## In₂NAs (#156), (11-20) slab, 5.8-Å-thick slab
PBE+D4 results
remark: doubtful: it includes the strain energy of another functional's geometry
surface energy σ: 0.6 J m-2

## Ca₃MgSi₂ (#224)
MACE-MPA-0+D3(BJ) (machine-learned potential) results
V/N: 27 A^3/atom

## Sn14GeC (F-43m)
GFN1-xTB (tight binding) results
V/N: 30 A^3/atom

## ordered Sc₀.₅Al₀.₅N (#156), (11-20) slab, 10.0-Å-thick slab
PBE results
average nearest-neighbour interatomic distance: 1.915 angstrom
vertical distance between the film's topmost and bottommost nuclei: 8.625 angstrom
min. internuclear distance: 1.818 angstrom